Simulation summary

optB88-vdW run on Pt₄Rh₃Ru₂(100) (C2/m), 5.5 Å slab finished: calculated band gap = 0.00 eV
r2SCAN run on Ti2Co3Al (Cmmm), (100) surface, 8.2 Å film (remark: doubtful) finished: work function = 4.53 eV
HSE06 run on CNSc₄ (C2/m), neutral N antisite on the C site, supercell of 36 atoms finished: density of states within about 0.4 eV of the Fermi level = 0.438 states/eV per atom
HSE06 run on Bi₂F₈Fe (C2/m) finished: calculated band gap = 3.15 eV
PBEsol run on As₂CsPZn₄ (P4/mmm) finished: volume = 21.8 Å³ per atom
PBEsol run on Fe2Mo (P63/mmc), (10-10) surface, 12.0 Å film finished: work function = 4.48 eV
EAM (force field) run on Pd₄W (I4/m) finished: shear modulus (Hill average) = 35.32 GPa, Young's modulus (Hill average) = 98.66 GPa, elastic constant C11 = 197.0 GPa, elastic constant C12 = 135.4 GPa, elastic constant C13 = 147.5 GPa, elastic constant C33 = 177.7 GPa
r2SCAN run on Ni₇W (P6̄m2), Ni-site Co (site 3 of 3), 1/21 substitution finished: density of states within about 0.4 eV of the Fermi level = 1.283 states/eV per atom
PBEsol run on Mn₅O₈ (R3̄m), neutral Mn vacancy (site 1 of 3), supercell of 26 atoms finished: density of states within about 0.4 eV of the Fermi level = 0.439 states/eV per atom, spin polarisation near the Fermi level = -88.25 %, net spin moment of the cell = 27 μB, largest spin moment on one atom = 4.000 μB
BLYP run on CoNi₂Sb (P4/mmm) finished: density of states within about 0.4 eV of the Fermi level = 0.879 states/eV per atom
HSE06+D3(BJ) run on TiBrClI (P21/m) (remark: doubtful: the cell's symmetry or starting geometry may have kept it from a lower structure) finished: calculated band gap = 0.00 eV
HSE06 run on GeNi₄Si₃(100) (Pmn2₁), 8.3 Å slab (remark: doubtful: it includes the strain energy of another functional's geometry) finished: surface energy = 1.90 J/m²